Calculated properties

| Crystal | Space group | Functional | Bulk modulus [GPa] |
|---|---|---|---|
| ZnCdSiS4 | Imma | DFT-PBE | 73 |
| Al2ZnP2I2 | Fmm2 | PET-MAD-S 1.6+D3(BJ) (machine-learned potential) | 24 |
| La4SeSO12 | C2 | MACE-MPA-0+D3(BJ) (machine-learned potential) | 114 |
| Zr4CN3 | Pm-3m | DFT-r2SCAN | 256 |
| D03 NiFe3 | - | MEAM (force field) | 173 |
| CuAg2Co | C2/m | EAM (force field) | 136 |
| Au4Rb3Cs | P4/mmm | AM05 | 11 |
| NaLiN2O6 | R-3 | DFT-PBE | 32 |
| SnSi2Ge3N8 | Pm | PET-OMat-S (machine-learned potential) | 157 |
| SbVSe4 | Imma | SevenNet-l3i5 (machine-learned potential) | 31 |
| ZnMgO2 | P-4m2 | rigid-ion Morse (force field) | 136 |
| Ce2NAs | R-3m | PET-OMat-S (machine-learned potential) | 97 |
| Pb2Sn2SSe2Te | Pmmm | DFT (LDA) | 58 |
| Ta3Hf2CN4 | Cm | PET-OMat-S (machine-learned potential) | 273 |
| Sn5SiGe6 | P31m | PET-OMAD-S (machine-learned potential) | 52 |
| MoWS2Se2 | Pm | PBE+D3(BJ) | 61 |